Calculated properties

## SrBi2Sb in P4/mmm
r²SCAN+rVV10 results
unscreened Drude plasma energy: 6.82 eV
lowest principal unscreened plasma frequency: 6.65 eV
lowest-energy plasmon: 13.36 eV
plasmonic quality factor −ε$_1$/ε$_2$ at 633 nm: 1.3
solar absorptance of an opaque sample: 22 %
visible transmittance T$_{vis}$ at a film thickness of 10 nm: 24 %

## SrYAgTe$_3$ in P2$_1$/m
r²SCAN + spin-orbit coupling results
r²SCAN bandgap including SOC: 0.74 eV